DFT results

Compound	Symmetry	Case	Method	Result
SrMoSe3	Pm-3m, No. 221	-	r2SCAN	D(E) averaged from about 0.2 eV below to about 0.2 eV above EF 0.682 states/eV per atom
Fe6Co2PdNi	P4mm, No. 99	-	WC	D(E) averaged from about 0.2 eV below to about 0.2 eV above EF 0.862 states/eV per atom; spin polarization near EF -48.31 %; highest spin magnetic moment among all atomic sites 2.871 Bohr magnetons
Mg5Cd	Amm2, No. 38	on the lattice of Mg5In	r²SCAN+SOC	D(E) averaged from about 0.2 eV below to about 0.2 eV above EF 0.327 states/eV per atom
TiMoReS6	P3m1, No. 156	at 4 GPa	LDA	D(E) averaged from about 0.2 eV below to about 0.2 eV above EF 0.548 states/eV per atom; highest spin magnetic moment among all atomic sites 0.000 Bohr magnetons
Ta3Cr5	Cmmm, No. 65	-	WC	D(E) averaged from about 0.2 eV below to about 0.2 eV above EF 0.710 states/eV per atom
VNi2Zn3	P4/mmm, No. 123	-	AM05	D(E) averaged from about 0.2 eV below to about 0.2 eV above EF 0.574 states/eV per atom
Cu6CAs2	P-31m, No. 162	at 10 GPa	HSE06	D(E) averaged from about 0.2 eV below to about 0.2 eV above EF 0.086 states/eV per atom
Li3Sn	Fm-3m, No. 225	-	TM	D(E) averaged from about 0.2 eV below to about 0.2 eV above EF 0.312 states/eV per atom; Fermi velocity averaged over the Fermi surface 8.398 10⁵ m/s